| compound | symmetry | functional | shear modulus [GPa] | Young's modulus E [GPa] |
|---|---|---|---|---|
| triclinic RhBe₈Cd₃₁Te₄₀ | P1 | r2SCAN+rVV10 | 17 | 46 |